{"formula": "monoclinic ZrO2", "sg": "P21/c", "case": "Sc on Zr's site next to Si on Zr's site, charge -1, C1 symmetry, local vibrational mode: the 3rd highest of 3, mainly a stretch of O-Si", "xc": "PBEsol at r2SCAN's lattice", "remark": "its lab check passed, but had no case like this", "harm. freq. [cm-1]": 826}
{"formula": "Si(111) with each topmost Si atom capped by a single OH group", "case": "band of the O-H stretch of hydrogen-bonded OH bonded to Si (2 modes per cell) at the reacting site after the step O-H* + MoO2Cl2 → O-MoO2Cl* + HCl, simulation cell of 1.2 nm²", "xc": "r2SCAN+rVV10", "remark": "an idealized termination; the product may have lower forms", "intensity-weighted centroid of the harmonic frequencies [cm-1]": 3587, "harmonic frequency ω of the deuterated analog (D for H) [cm-1]": 2614}
{"formula": "α-cristobalite SiO2(101) with 4.9 single silanols per nm²", "case": "band of the O-H stretch of weakly hydrogen-bonded OH bonded to Si (mixed with the O-H stretch of OH bonded to Si; the higher in wavenumber of 2 such; one mode per cell) at the reacting site after the step O-SiMe3* + AlMe3 → O-AlMe2* + SiMe4 (earlier: SiMe3(NMe2) binds at O-H and loses NMe2 as HNMe2), 1.6 nm² cell", "xc": "r2SCAN+rVV10", "remark": "such values missed their lab check in r2SCAN+rVV10; the product may have lower forms", "harm. freq. [cm-1]": 3779, "harmonic frequency ω of the deuterated analog (D for H) [cm-1]": 2753}
{"formula": "HfZrO4", "sg": "Pc", "case": "substitutional Si on the Hf site next to substitutional Si on the Hf site (Si_Hf–Si_Hf), polar orthorhombic phase, Hf and Zr in alternate (001) planes, charge 0, C1 symmetry, local vibrational mode: the 3rd highest of 3 found about its light atoms, mostly of atoms other than the defect's Si and Si", "xc": "r2SCAN", "remark": "its lab check passed, but had no case like this; may lie within the host's longitudinal optical band", "harm. freq. [cm-1]": 793, "harmonic vibrational frequency (96-site supercell, single k-point) [cm-1]": 806}
{"formula": "(0001)-oriented β-Si3N4 with 6.0 NH2 and 6.0 NH surface species per nm²", "case": "band of the antisymmetric N-H stretch of hydrogen-bonded NH2 bonded to Hf and Si (one mode per cell) at the reacting site before the step N-HfCl3* + N2H4 → N-HfCl2(NHNH2)* + HCl (earlier: HfCl4 binds at N-H and loses Cl as HCl), simulation cell of 1.5 nm²", "xc": "PBEsol", "remark": "such values missed their lab check in r2SCAN+rVV10", "harm. freq. [cm-1]": 3322}
{"formula": "A-La2O3", "case": "substitutional Al on the La site (Al_La), charge -1, Cs but nearly C3v symmetry, local vibrational mode: the 2nd highest of 4", "xc": "HSE06 at r2SCAN's lattice", "remark": "its lab check passed, but had no case like this", "harm. freq. [cm-1]": 682}
{"formula": "hydroxylated α-Al2O3(0001) surface with 15.3 bridging OH groups per nm²", "case": "gain peak (mostly the antisymmetric C-H stretch of CH3 bonded to C) in the infrared difference spectrum (after less before, reacting groups only, field normal to the surface, 20 cm-1 line width) of the step Ru(dmbd)(CO)3 → Ru(dmbd)(CO)2* + CO (dmbd = 2,3-dimethylbutadiene), simulation cell of 1.4 nm²", "xc": "r2SCAN+rVV10", "remark": "such values missed their lab check in r2SCAN+rVV10; the product may have lower forms", "harm. freq. [cm-1]": 3123}
{"formula": "amorphous HfO2 slab bearing 6.7 OH per square nanometer of surface", "case": "band of the bend of OH bonded to two Hf (mixed with the symmetric Hf-O stretch of OH bonded to two Hf; the 5th highest in wavenumber of 5 such; 2 modes per cell) at the reacting site before the step O-H* + MoO2Cl2 → O-MoO2Cl* + HCl, simulation cell of 1.2 nm²", "xc": "rev-vdW-DF2", "remark": "such values missed their lab check in r2SCAN+rVV10; one small patch, and a learned potential made the glass; less sure, as it couples to atoms that were held", "intensity-weighted centroid of the harmonic frequencies [cm-1]": 445}